Computed values

r2SCAN + harmonic transition-state theory run on threefold-coordinated Si atom with one dangling bond and three Si neighbours, near the interface between Al2O3 and Si(001), 0.9 Å into the Si from interface 1, the upper (001) face of Si against Al2O3, total charge 0, reaction: Si-H + NH3 → Si-NH2 + H2 (remark: one path at one site in one model; an end point may not be fully relaxed; more than one step, with one saddle converged; only H's modes are counted; no tunnelling; not checked against measurements) finished: hydrogen-to-deuterium isotope effect on the backward reaction rate at 125 °C = 2.2, hydrogen-to-deuterium isotope effect on the backward reaction rate at 400 °C = 2.1